First-principles data

When an O atom (of a hydroxyl; neighbours Ga at 1.87 Å (which has 4 O), In at 2.26 Å (6 O); H at 0.983 Å; 0.98 Å from the defect) at interstitial H (charge +1; as a hydroxyl; nearest metals Ga at 2.4 Å, Ga at 2.6 Å, In at 2.7 Å, In at 2.8 Å and Ga at 2.9 Å) in amorphous InGaZnO4 (cooled at 270 K/ps) (1 eV broadening, energy scale calibrated to ZnO's measured peak) is calculated with r2SCAN with a full core hole (remark: such values missed their lab check; a learned potential made the glass), the onset of the O K-edge absorption (where the cross-section reaches 0.25 Mb) is 533.68 eV, the centroid of the O K-edge absorption (over 528 to 548 eV) is 539.45 eV, the peak energy of the O K-edge absorption (1st of 2 peaks) is 535.1 eV and the peak energy of the O K-edge absorption (2nd of 2 peaks) is 538.0 eV.